(NF3)(CF4) [R3m]
functional: the Bethe-Salpeter equation for an X-ray absorption spectrum (on r2SCAN's bands)
cross-section at the first peak of the N K edge by the Bethe-Salpeter equation: 24.8 Mb

B3V [R-3m], spin-orbit: if heavy
functional: isotropic Eliashberg theory in r2SCAN
superconducting temperature by isotropic Eliashberg theory: 5.3 K

HNaS [P4/nmm]
functional: HSE06 with spin-orbit coupling where it matters, averaged at 300 K, over all directions
mean hole mass in HSE06: 1.56 mₑ

As3Cd2PSi2 [C2]
functional: r²SCAN
remark: without LO-TO splitting
highest zone-center phonon: 452 cm-1

layered perovskite Ca3O7Ti2
functional: HSEsol
formation energy: -3.33 eV/atom
observed: formation enthalpy -4004 kJ/mol (298 K)

FeO5Si2 [Cccm]
functional: PBEsol+U
static dielectric constant: 5.4

AlCoO3 [R-3], temperature: 300, grain: 20
functional: r2SCAN+U
lattice thermal conductivity along c at 300 K by the Boltzmann equation in r2SCAN+U: 43.03 W/(m K)

CdRh2S4 [Fd-3m]
functional: DD-r2SCANH with spin-orbit coupling
excess of the least direct gap over the band gap by DD-r2SCANH: 0.08 eV

MgZnS2 [P3m1]
functional: r²SCAN
volume: 21.1 Å³/atom

Cd2O6SnTi [P2_1/c]
functional: HSEsol
volume: 11.2 Å³/atom

B3CaO7Y [Cmm2]
functional: DD-r2SCANH with spin-orbit coupling
calculated band gap: 9.03 eV

LiS4SiSm3Te3 [P6_3]
functional: r²SCAN
remark: 4f levels left out
calculated least direct gap: 1.42 eV

HfTa4As5 [I41md]
functional: r2SCAN+rVV10
magnetic moment: 0.00 μB/atom

K2LiO4V [P2_1/c], temperature: 300
functional: r²SCAN
lattice thermal conductivity along c at 300 K by the Boltzmann equation in r2SCAN: 0.62 W/(m K)

Pb2PoTe [Fd-3m]
functional: r2SCAN+rVV10
formation energy: -0.41 eV/atom

H4O3Zn [P1]
functional: a learned potential, harmonic, on a structure that the potential relaxed and DFT didn't
zero-point energy by a learned potential: 193.8 meV per atom